DFT (PBEsol) predicts that a neutral Co-on-Sc antisite in ScCo4Au [F-43m] (24-atom cell) has a near-Fermi-level density of states (DOS, window half-width ≈ 0.4 eV) of 1.253 states/eV per atom, a degree of spin polarisation around E$_{F}$ of -70.60 %, a total magnetic moment per cell of 25.94 μ_B and a highest spin magnetic moment among all atomic sites of 1.857 μ_B.
DFT (PBEsol) gives a Ge-for-Ga substitution (site 2 of 3) in U$_{3}$Ga$_{5}$ [#65] (5% Ge-doped) a near-Fermi-level density of states (DOS, window half-width ≈ 0.4 eV) of 1.556 states/eV per atom.
DFT (PBEsol) gives CsKMgPb [#40] a near-Fermi-level density of states (DOS, window half-width ≈ 0.4 eV) of 0.545 states/eV per atom.
DFT (PBEsol) gives TiCo$_{2}$Pt [#131] a near-Fermi-level density of states (DOS, window half-width ≈ 0.4 eV) of 0.964 states/eV per atom, a degree of spin polarisation around E$_{F}$ of -38.13 % and a highest spin magnetic moment among all atomic sites of 0.955 μ_B.
hybrid DFT (HSE06) predicts that Sc$_{5}$Se$_{8}$ [#12] has a near-Fermi-level density of states (DOS, window half-width ≈ 0.4 eV) of 0.285 states/eV per atom.
DFT (PBEsol) gives a Pb-for-In substitution in Au$_{4}$InBi [#63] (12.5% Pb-doped) (remark: doubtful) a near-Fermi-level density of states (DOS, window half-width ≈ 0.4 eV) of 0.328 states/eV per atom.
MS0 gives TiWCr2N2 [P4mm] a near-Fermi-level density of states (DOS, window half-width ≈ 0.4 eV) of 0.390 states/eV per atom.
DFT (PBEsol) gives Mg substituting for Al (site 2 of 5) in In3Al5N6P2 [P3m1] (1 in 15) a near-Fermi-level density of states (DOS, window half-width ≈ 0.4 eV) of 0.087 states/eV per atom.
HISS gives a neutral P monovacancy (next to 5 Re) in Re$_{3}$P$_{4}$ [#2] (35-site supercell) a near-Fermi-level density of states (DOS, window half-width ≈ 0.4 eV) of 0.281 states/eV per atom.
DFT (r2SCAN) predicts that a neutral Cs monovacancy in Cs$_{2}$TaBr$_{6}$ [#225] (36-site supercell) has a near-Fermi-level density of states (DOS, window half-width ≈ 0.4 eV) of 0.808 states/eV per atom.
DFT (PBEsol) predicts that a neutral Mg-on-Ru antisite in Ca$_{2}$MgRuO$_{6}$ [#12] (40-site supercell) has a near-Fermi-level density of states (DOS, window half-width ≈ 0.4 eV) of 0.415 states/eV per atom, a degree of spin polarisation around E$_{F}$ of 18.51 %, a total magnetic moment per cell of 1.599 μ_B and a highest spin magnetic moment among all atomic sites of 0.342 μ_B.
hybrid DFT (HSE06) predicts that La8Ge5As [I-4] has a near-Fermi-level density of states (DOS, window half-width ≈ 0.4 eV) of 0.547 states/eV per atom.
DFT (r2SCAN) gives orthorhombic platinum silicide [#62] a near-Fermi-level density of states (DOS, window half-width ≈ 0.4 eV) of 0.236 states/eV per atom, a Hill-averaged shear modulus G$_{H}$ of 75.83 GPa, an isotropic Young's modulus in the Voigt–Reuss–Hill (VRH) scheme of 200.6 GPa, a Voigt-Reuss-Hill Poisson ratio ν$_{VRH}$ of 0.323, a longitudinal sound velocity v$_{l}$ (polycrystalline) of 4.857 km/s and a speed of sound (shear waves, polycrystal) of 2.484 km/s.
SG4 predicts that a neutral Hf monovacancy in HfZrCSb [#164] (32-site supercell) has a near-Fermi-level density of states (DOS, window half-width ≈ 0.4 eV) of 0.469 states/eV per atom.
hybrid DFT (HSE06) gives the neutral H interstitial in Au$_{7}$Bi [#225] (32-site supercell) a near-Fermi-level density of states (DOS, window half-width ≈ 0.4 eV) of 0.257 states/eV per atom.
DFT (r2SCAN) predicts that a neutral Ge monovacancy (site 2 of 2) in Mo$_{12}$PtGe$_{3}$ [#47] (32-site supercell) has a near-Fermi-level density of states (DOS, window half-width ≈ 0.4 eV) of 0.552 states/eV per atom.
r2SCAN+SOC predicts that a Ge-for-Al substitution in V$_{7}$Al [#166] (1 of 4 replaced) has a near-Fermi-level density of states (DOS, window half-width ≈ 0.4 eV) of 1.236 states/eV per atom.
DFT (LDA) gives a neutral In-on-Pt antisite (next to 6 Ce and 3 In) in CePtIn [#189] (27-site supercell) (remark: doubtful: the average over energy may be far from the value at the Fermi level itself, and can even change the other way) a near-Fermi-level density of states (DOS, window half-width ≈ 0.4 eV) of 3.671 states/eV per atom and a degree of spin polarisation around E$_{F}$ of 13.83 %.
HSEsol gives a neutral Nb-on-Ga antisite in Nb$_{6}$PdGa [#200] (32-site supercell) a near-Fermi-level density of states (DOS, window half-width ≈ 0.4 eV) of 0.936 states/eV per atom.
hybrid DFT (HSE06) predicts that Hf$_{3}$ZrBi$_{2}$As$_{2}$ [#156] has a near-Fermi-level density of states (DOS, window half-width ≈ 0.4 eV) of 0.234 states/eV per atom.
DFT (PBEsol) predicts that a neutral Si-on-Pt antisite (4-fold site) in Y$_{2}$MnPt$_{3}$Si$_{4}$ [#115] (30-site supercell) has a near-Fermi-level density of states (DOS, window half-width ≈ 0.4 eV) of 0.509 states/eV per atom, a degree of spin polarisation around E$_{F}$ of -18.07 %, a total magnetic moment per cell of 7.204 μ_B and a highest spin magnetic moment among all atomic sites of 2.557 μ_B.
DFT (PBEsol) gives LaCu$_{2}$GaGe [#107] a near-Fermi-level density of states (DOS, window half-width ≈ 0.4 eV) of 0.392 states/eV per atom.
DFT (PBEsol) predicts that a neutral Co-on-Hf antisite in HfFeCo$_{4}$ [#216] (24-site supercell) has a near-Fermi-level density of states (DOS, window half-width ≈ 0.4 eV) of 1.191 states/eV per atom, a degree of spin polarisation around E$_{F}$ of -57.46 %, a total magnetic moment per cell of 34.21 μ_B and a highest spin magnetic moment among all atomic sites of 2.807 μ_B.
DFT (PBEsol) predicts that a neutral Al monovacancy in D019 trinickel aluminide (24-site supercell) has a near-Fermi-level density of states (DOS, window half-width ≈ 0.4 eV) of 1.101 states/eV per atom, a degree of spin polarisation around E$_{F}$ of -32.72 %, a total magnetic moment per cell of 5.33 μ_B and a highest spin magnetic moment among all atomic sites of 0.358 μ_B.